Calculated properties

At the r2SCAN level, an O atom (bonded to 2 In, 1 Ga and 1 Zn; 2.92 Å from the defect) at interstitial H (charge -1; as H on metal; nearest metals Zn at 1.6 Å, Zn at 1.7 Å, In at 3.2 Å, In at 3.2 Å and Ga at 3.3 Å) in amorphous InGaZnO4 (remark: not checked against measurements; a learned potential made the glass; usually not the lowest form at this charge; without the cell's charged background, about 0.2 eV higher per unit of positive charge; with the core hole its sign may differ) shows an initial-state ΔBE(O 1s) vs. the O mean in the defect-free film of 0.34 eV and an initial-state O 1s core-level binding energy shift relative to the same atom in the defect-free structure of -0.04 eV.
According to B2GP-PLYP-D3(BJ)//ωB97X-D3(BJ), the gas-phase dissociative ionization e⁻ + GeMe3(SiCl3) → GeMe3⁺ + SiCl3 + 2 e⁻ (remark: not checked against measurements) has a 0 K thermochemical limit for the reaction of 9.65 eV.
At the HSE06 level, the C_{Si}-V_{Si} complex in β-silicon nitride (charge 0, spin 1, about C1 symmetry, nucleus: N with 2 Si at 1.70 to 1.72 Å, with the most spin) (remark: the ground state is unsure) shows a ¹⁴N HFC principal value Aii (lowest in magnitude) of 2.74 MHz, a ¹⁴N principal hyperfine coupling constant (middle by magnitude) of 3.73 MHz, a largest-magnitude principal component of the nitrogen-14 hyperfine interaction of 56.7 MHz and a core contribution to A_iso(¹⁴N) of -17.9 MHz.
At the HSE06 (relaxed in HSE06) level, the N_O defect in a-In-Zn-O (In/Zn = 2/1) (on a fourfold-coordinated O site with In neighbors at 2.10, 2.18, 2.26 and 2.26 Å in the defect-free host) (remark: a learned potential made the glass; not checked against measurements, and a related check on crystals missed; one site in one model) shows a (+/0) defect level below the bottom of the conduction band of -0.23 eV, a (0/-) defect level below the bottom of the conduction band of 0.45 eV, a (+/-) defect level above the top of the valence band of 1.82 eV, a (+/0) defect level above the top of the valence band of 2.16 eV and a (0/-) defect level above the top of the valence band of 1.49 eV.
According to harmonic transition-state theory on r2SCAN+rVV10//rev-vdW-DF2, splitting of chemisorbed SiClN(CH3)2 into adsorbed SiN(CH3)2 and a chlorine adatom on Si-terminated C54-type TiSi2(111) (remark: the same calculation in rev-vdW-DF2 missed its lab check on barriers) has a log10 of the forward rate constant in s⁻¹ at 200 °C of 6.9, a log10 of the forward rate constant in s⁻¹ at 300 °C of 8.2, a log10 of the forward rate constant in s⁻¹ at 400 °C of 9.0 and a log10 of the reverse reaction rate per site in s⁻¹ at unit coverages and 300 °C of 10.5.
At the ωB97M-V//ωB97X-D3(BJ) level, the gas-phase DEA pathway from SiF2(NH2) to the fragment anion NH2⁻ and its neutral counterpart SiF2 (remark: not checked against measurements) shows a 0 K thermochemical limit for the reaction of 1.71 eV.
At the transition-state theory on ωB97M(2)//PBE0-D3(BJ) level, the gas-phase reaction GeCp2 + H2O → GeCp(OH) + CpH (remark: not checked against measurements; the barrier from the reactants' complex may be much higher) shows a log10(k′/s⁻¹), with k′ the pseudo-first-order rate constant at 100 Pa co-reactant and 200 °C of -4.7, a log10(k′/s⁻¹), with k′ the pseudo-first-order rate constant at 100 Pa co-reactant and 300 °C of -3.5 and a log10(k′/s⁻¹), with k′ the pseudo-first-order rate constant at 100 Pa co-reactant and 400 °C of -2.7.
According to LAK on r2SCAN geometries, an In atom (bonded to 6 O; 2.38 Å from the defect) at interstitial H (charge -1; as a hydroxyl; nearest metals In at 2.4 Å, In at 2.5 Å, Ga at 2.8 Å, In at 2.9 Å and In at 3.0 Å) in amorphous indium-gallium oxide (1:1 In:Ga) (remark: such values missed their lab check, which had only other elements; a learned potential made the glass; it may ionize in a larger cell; metals trap two of the electrons, and in HSE06 such forms are almost never as stable as charge +1; includes a lasting rearrangement of the glass) has an indium-115 quadrupolar coupling C_Q of -137 MHz.